DFT results

At the GGA-PBEsol level, Al1 La1 Si2(11-20) (P-3m1, No. 164) (6.2 Å thick) shows a theoretical Eg of 0.00 eV. According to DFT-LDA, the (010) surface of HgZn4S2Te3 (Cm) (4.1 Å film) has an EA of 3.16 eV. According to DFT-LDA, Mo2V2S7Se (P1) has a DOS near EF (about ±0.4 eV) of 0.537 states/eV per atom. According to r²SCAN, In7 La4 Li2 Mg1 Pt2 (P1, No. 1) (remark: doubtful: the cell and its end members may not have kept one structure) has an excess enthalpy over a mechanical mixture of Amm2 Mg4La2PtLi and Amm2 In4La2PtLi of -12.55 meV/atom.